## trigonal ordered Ge<sub>0.0625</sub>Si<sub>0.9375</sub> in P3m1, shear strain of +2.4% between the [0001] and [11-20] directions
CHGNet 0.3.0 (machine-learned potential) results
strain energy: 1.084 meV atom⁻¹
shear stress: 0.668 GPa

## Mo2S3Te in P-6m2, +2% biaxial strain in the (0001) plane
PBE+D3(BJ) results
strain energy: 10.55 meV atom⁻¹
average in-plane stress (tensile positive): 4.602 GPa

## rhombohedral InBi<sub>3</sub>Te<sub>3</sub> in R3m, biaxially strained by +1% in the (0001) plane
optB88-vdW results
strain energy: 0.461 meV atom⁻¹
average in-plane stress (tensile positive): 0.324 GPa

## rhombohedral ordered AgTa<sub>0.5</sub>Nb<sub>0.5</sub>O<sub>3</sub> in R3, biaxially strained by +2.4% in the (0001) plane
PET-MAD-S 1.6 (machine-learned potential) results
strain energy: 10.22 meV atom⁻¹
average in-plane stress (tensile positive): 5.399 GPa

## CuPt-ordered InP<sub>0.5</sub>As<sub>0.5</sub> in R3m, (0001) biaxial strain, ε<sub>∥</sub> = +2%, ε<sub>⊥</sub> = 0
PET-OMat-S (machine-learned potential) results
strain energy: 8.794 meV atom⁻¹
average in-plane stress (tensile positive): 2.365 GPa

## tetragonal ordered YTa<sub>0.5</sub>Nb<sub>0.5</sub>O<sub>4</sub> in P-4m2, biaxially strained by -1% in the (100) plane
PBEsol results
strain energy: 3.302 meV atom⁻¹
average in-plane stress (tensile positive): -3.361 GPa

## monoclinic Fe<sub>2</sub>Co<sub>3</sub>PtNi<sub>6</sub> in Pm, biaxially strained by -2% in the (010) plane
EAM (force field) results
strain energy: 5.089 meV atom⁻¹
average in-plane stress (tensile positive): -3.875 GPa

## tetragonal Zr<sub>3</sub>Ga<sub>2</sub> in P4/mbm, (001) biaxial strain, ε<sub>∥</sub> = +1.5%, ε<sub>⊥</sub> = 0
PBEsol results
remark: doubtful
strain energy: 7.004 meV atom⁻¹